Compound & Space group & Case & Method & Remark & Result \\
\hline
Nb(110) + 7.3 F nm⁻² (terrace) & - & etch step *NbF2 + *F → NbF3(g) (the Nb is an adatom, and takes F from the terrace), surface area of 1.23 nm² per cell & r²SCAN+rVV10 & - & q_Bader(F, reacting atom) at the TS -0.79 e \\
β-Si3N4(0001) with 6.0 OH and 6.0 NH per nm² & - & reaction O-H* + MoCl5 → O-MoCl4* + HCl, 1.50 nm² cell, gas at 10 Pa & transition-state theory on r²SCAN+rVV10 & this method missed its lab check on sticking probabilities; a higher saddle may lie on the way; the slab has a lower form & log10 of the reactive uptake coefficient at 250 °C -4.8 \\
pristine W(110) & - & reaction Hf(NMe2)4 → Hf(NMe2)3* + NMe2* (Hf(NMe2)4 = tetrakis(dimethylamido)hafnium) at a full inhibitor layer of HCOOH (bound by HCOOH → CHO2* + ½ H2; 7.4 per nm²), A = 1.48 nm² per cell & optB88-vdW//r²SCAN+rVV10 & not checked against measurements; from a constrained structure, not a true saddle; the inhibitors move aside, over an unknown barrier & ETS − E(separated reactants) 2.46 eV; activation barrier from the adsorbed state 3.74 eV; inhibitor-induced shift in transition-state energy (inhibited minus uninhibited surface, each at its best site) 5.42 eV \\
alpha-quartz SiO2 & - & interstitial N atom, charge 0, spin 1/2, about C1 symmetry, nucleus: Si with 4 O at 1.61 Å, 3.73 Å from the atom with the most spin & r²SCAN on HSE06 geometries & the isotropic part lacks core polarization & ²⁹Si isotropic hyperfine coupling constant -1.12 MHz; axial component b of the ²⁹Si hyperfine tensor (A∥ = a + 2b) -0.27 MHz \\
amorphous InGaZnO4 of low density (4.75 g/cm³) & - & O atom (bonded to 1 In, 1 Ga and 1 Zn; to 2 In, 1 Ga and 1 Zn without the defect; 2.92 Å from the defect) at an O vacancy holding one H (charge +1; as H on metal; the missing O was bonded to 3 In; nearest metals In at 1.9 Å, In at 2.1 Å, In at 2.1 Å, Zn at 3.2 Å and Zn at 3.4 Å) & HSE06 on r²SCAN geometries & such values missed their lab check; a learned potential made the glass & C_Q (e²qQ/h) of ¹⁷O 4.48 MHz \\
gaseous PtF6 & - & name: platinum hexafluoride & PBE0-D3(BJ)//ωB97X-D3(BJ) & not checked against measurements & adiabatic ionization energy 13.49 eV; EA (vertical) 6.47 eV; adiabatic electron affinity (EA_a) 6.63 eV; VDE of the anion 6.88 eV \\
polar orthorhombic (Pca21) ZrO2 with Gd on 6.25% of the cation sites and F on 3.12% of the anion sites & - & stress-free, one quasi-random Zr30Gd2O62F2 cell & DFT-r2SCAN & not checked against measurements & a lattice parameter 5.309 Å; b-axis length 5.099 Å; unit-cell edge c 5.127 Å \\
β-Ga2O3 & C2/m & W on Ga's site, in its lowest form at each charge & DD-r²SCAN & the supercell may bias an open shell's anisotropy; not checked against measurements & slope of defect formation energy vs. (001) biaxial tensile strain, charge state +1, Fermi level at VBM -99 meV/%; ∂E_form/∂ε for [100] uniaxial loading with free lateral relaxation, tensile strain positive, charge +1, Fermi energy at the VBM -7 meV/% \\
vacuum-separated HfO2 (101) slab containing 6 cation planes and constructed from the tetragonal structure (space group P42/nmc) & - & indices referred to a 3.6 × 3.6 × 5.2 Å cell, clean surfaces, 2 Sm substituting for Hf and 1 O vacancy per 45 Å² surface cell, dopants in the second cation layer from the surface & r²SCAN+rVV10 & not checked against measurements; the doped film is only metastable & solution energy (taking up bixbyite Sm2O3 and giving off monoclinic HfO2) -0.652 eV per Sm; Δ(E_vac,near − E_vac,far) on doping (faces near to and far from the dopants) -1.31 eV \\
gaseous 4-CF3C6H4NH2 & - & name: 4-(trifluoromethyl)aniline & ωB97X-D3(BJ) & - & ZPE correction 3.356 eV \\
gaseous cyclo[C(CH3)CH2CH2CH2CH] & - & N2 bath gas at 100 Pa, reactant at 10 Pa & unimolecular rate theory on r²SCAN-D4//PBE0-D3(BJ) & the same calculation in ωB97M-V missed its lab check on main-group rates; faster routes may be missing & log10(k_tot/s⁻¹) for one-step unimolecular decomposition at 100 °C -18.3; log10(k_tot/s⁻¹) for one-step unimolecular decomposition at 200 °C -11.7; log10(k_tot/s⁻¹) for one-step unimolecular decomposition at 300 °C -7.4; log10(k_tot/s⁻¹) for one-step unimolecular decomposition at 400 °C -4.4; temperature at which the overall one-step unimolecular dissociation rate reaches 0.01 s⁻¹ 510 °C \\
corundum (Al2O3) & - & Sr dopant on an Al site & DFT-r2SCAN & - & nearest-neighbor Sr-O distance (charge state 0) 2.14 Å; off-center distance of the Sr dopant, charge state 0 0.51 Å; nearest-neighbor Sr-O distance (charge state -1) 2.14 Å; off-center distance of the Sr dopant, charge state -1 0.49 Å \\
InP & P63mc & inversion domain boundary of Holt's type on (10-10), after sliding sideways from the ideal structure & DFT-r2SCAN & - & normal displacement across the fault (positive for expansion) 0.057 Å \\
gas-phase dissociative electron attachment e⁻ + BF3(NCMe) → BF3⁻ + MeCN & - & NCMe: acetonitrile & PBE0-D3(BJ)//ωB97X-D3(BJ) & not checked against measurements & 0 K thermochemical threshold energy 0.78 eV \\
tetragonal AuPb3 & I-42m, no. 121 & cell and coordinates from the r²SCAN meta-GGA & r²SCAN + SOC + Boltzmann transport with a constant mean free path & the same calculation in r2SCAN missed its lab check; a component's sign depends on the scattering that is assumed & ordinary RH at 295 K (H ∥ a, low-field limit, negative if electron-like) -3.36 ×10⁻¹⁰ m³/C; ordinary Hall resistivity per unit field ρH/B at 295 K for weak B along c (negative for electron-like conduction) -0.941 ×10⁻¹⁰ m³/C; ordinary ⟨RH⟩ (295 K, B → 0, orientation average) -2.56 ×10⁻¹⁰ m³/C \\
solid form of Ga(C2H7N)H3 containing the C2H7N moiety (SMILES CNC) & - & molecular solid crystallizing in C2/c, primitive cell containing 4 formula units & r²SCAN-D4//rev-vdW-DF2 & the same calculation in rev-vdW-DF2 missed its lab check on differences between like compounds; melting and decomposition are ignored; this method overstates metal-organics' vapor pressures, on average over tenfold & log10 of the vapor pressure in Pa at -25 °C -0.2; log10 of the vapor pressure in Pa at 25 °C 2.3; log10 of the vapor pressure in Pa at 75 °C 4.0; temperature giving 1 Torr saturation vapor pressure over the solid 294 K \\
the reaction 4 RuAl(s) + Ru(acac)3(g) → 2 Al2O3(s) + 5 Ru(s) + 39/4 C(s) + 21/4 CH4(g) & - & acac: acetylacetonate & optB88-vdW//rev-vdW-DF2 & this method missed its lab check, putting depositions too far uphill & electronic contribution to the reaction energy -20.87 eV; free energy of reaction, ΔGr, at 200 °C and a partial pressure of 1 bar for each gas -22.78 eV; free energy of reaction, ΔGr, at 300 °C and a partial pressure of 1 bar for each gas -23.10 eV; free energy of reaction, ΔGr, at 400 °C and a partial pressure of 1 bar for each gas -23.39 eV \\
Si3Ge:Te (P-4m2, 4.17% of Si sites, [Te] = 1.5×10²¹ cm⁻³) & - & ordered alloy, periodic array of neutral dopants, site beside 2 Si and 2 Ge, at the undoped r2SCAN lattice, site symmetry mm2, no spin-orbit coupling & TASK on r²SCAN geometries & the same calculation in HSE06 missed its lab check; another form is close in energy, and other methods may prefer it; the sampled k-points may miss some valleys & electron optical mass in the jellium-doped pure host at equal carrier density 0.449 m0; unscreened ωp of the jellium-compensated pristine host at equal electron concentration 3.04 eV \\
4H-SiC & P63mc, no. 186 & N-H pair (N_{C}–H_{i}), quasi-cubic C site, spin moment 0 μB in charge state +2 and 1 μB in charge state +1 & HISS & it has rearranged away from the named sites; one charge is never the lowest (negative U); the pair isn't bound at some charges; one vibration describes it poorly; from an extrapolated curve; such values missed their lab check & HR factor, q = +1, starting at the q = +2 geometry 19 \\
polar orthorhombic ZrO2 whose cation sites are 3.12% Al and 3.12% Gd, with 1.56% of the O sites vacant to compensate & - & zero external stress, random alloy modelled by one Zr30AlGdO63 SQS & DFT-PBEsol & not checked against measurements & arithmetic mean of the Voigt and Reuss bulk moduli 195 GPa; shear modulus (Voigt–Reuss–Hill average) 92 GPa \\
model 3 of SiO2 on polar 4H-SiC surfaces & - & O atom (bonded to 2 Si at 1.61 to 1.66 Å with an angle of 145°; 3.6 Å from the defect's centre; 1.6 Å into the amorphous SiO2 from the interface at the C face (000-1) of 4H-SiC) at interstitial C (charge 0; 0.4 Å into the amorphous SiO2 from the interface at the C face (000-1) of 4H-SiC) in a stack & DFT-HSE06 & one small model of the interface; a lower structure may be missing & IAO partial charge on O in the ground state -0.90 e \\
magnesium- and zirconium-codoped wurtzite AlN, with 8.33% and 8.33% of cation sites occupied, respectively & - & zero stress, one Al40Mg4Zr4N48 SQS supercell, coherent switching path through the planar layered-hexagonal structure & r²SCAN+rVV10 & - & mean anion displacement between the two polarization states, relative to the cations 1.129 Å; mean effective charge of an anion over its switching displacement -2.98 e \\
suspended 6-cation-layer-thick TiO2 membrane cut parallel to the (001) plane of anatase (I41/amd) & - & 2 by 2 cell, each surface having taken up 3 NH3 for every 57 Å² & r²SCAN+rVV10 & not checked against measurements; sensitive to the arrangement of H; the k-mesh can miss a band edge & ionisation energy on the higher-vacuum-level side 5.31 eV; lower of the two faces' vacuum levels minus the valence band edge energy 4.74 eV; electron affinity of the surface with the higher vacuum level 2.97 eV; electron affinity χ at the face with the lower vacuum level 2.41 eV; computed bandgap energy (counting any surface states) 2.3 eV \\
W-doped t-Hf0.5Zr0.5O2 (P42/nmc) with 12.5% of cation sites substituted and 6.25% of cation sites vacant for charge compensation & - & zero external stress, random alloy modelled by one Zr14Hf12W4O64 SQS & DFT (LDA) & the same calculation in r2SCAN+rVV10 missed its lab check; the tetragonal cell is distorted, and is tetragonal only on average & average clamped static dielectric constant 28.6; lowest principal low-frequency permittivity at constant strain, electronic plus ionic 25.9; second-largest principal static permittivity at constant strain 29.9; highest principal static relative permittivity at constant strain 30.1 \\
(010) YF3 & - & reaction Y(CH3)* + F* + Al(CH3)3(g) → Y(CH3)2* + AlF(CH3)2(g) at a top Y atom (originally bonded to 8 F), surface area of 1.66 nm² per cell & ωB97M-V//r²SCAN+rVV10 & not checked against measurements & ligand-uptake reaction energy 0.84 eV \\
H-terminated Si(001)-(2×1) under +3.0% biaxial strain & - & reaction Si3H8(g) + H* → SiH3* + Si2H6(g) (exchange with a surface group; the molecule's Si atom gives one of its own H atoms to the leaving group, and takes the surface's) at a surface Si atom, A = 2.51 nm² per surface cell & RPBE//r²SCAN+rVV10 & not checked against measurements & adsorption energy prior to reaction, negative for binding 0.41 eV; overall reaction energy, from separated reactants to separated products -0.08 eV; reaction energy to the adsorbed product state, referenced to the separated reactants, before desorption 0.18 eV; energy of desorption of the gaseous product -0.26 eV \\
atomic H adsorbed on bare monoclinic ZrO2(001) & - & adsorbate loading of 0.93 per nm² & rev-vdW-DF2//r²SCAN+rVV10 & not checked against measurements; the surface is metastable, as it has a lower form & adsorption energy, defined as E(adsorbate/surface) − E(surface) − E(free adsorbate) -1.70 eV; adsorption energy relative to ½ H2 0.73 eV \\
pristine Mo(110) & - & reaction PhPO3H2 → C6H6O3P* + H* (by O-H scission; PhPO3H2 = phenylphosphonic acid), A = 1.12 nm² per cell & rev-vdW-DF2//r²SCAN+rVV10 & r2SCAN+rVV10 missed its lab check on barriers & activation barrier from the adsorbed state 0.09 eV; ETS − E(separated reactants) -3.71 eV \\
monoclinic HfO2 & P21/c & In on Hf's site next to a vacancy of O, on the O site with 3 Hf neighbours at a mean 2.08 Å, net spin 0 μB at charge +1 and 1 μB at charge 0 & DFT-HSE06 & one charge is never the lowest (negative U); such barriers missed their lab check, and real ones can be far lower & classical electron-capture energy barrier from the crossing of the configuration-coordinate curves, initial charge +1 0.07 eV; Eb (Marcus), electron capture, q = +1 0.05 eV \\
CH2C(CH2)N adsorbed on the Ni/Si termination of NiSi(111) & - & - & r²SCAN+rVV10//rev-vdW-DF2 & the same calculation in rev-vdW-DF2 missed its lab check; the surface itself rearranges & formation energy (gas-phase references: CH4, NH3, H2) 2.09 eV \\
2H-MoTe2 & - & As dopant on a Mo site & r²SCAN+rVV10 & the spin is unsure & m_loc(As), q = -2, PAW-sphere projection 0.01 Bohr magnetons \\
Au5/Ag(111) & - & most stable three-dimensional or standing geometry & r²SCAN+rVV10 & - & minimum Au–Au distance within the cluster 2.72 Å; nearest-neighbor distance to a surface Ag atom 2.72 Å; net Bader charge of the cluster -0.82 e; Hirshfeld-partitioned net spin moment on the supported cluster 0.0 Bohr magnetons; adhesion energy relative to the free cluster frozen in its supported geometry (positive = bound) 8.32 eV \\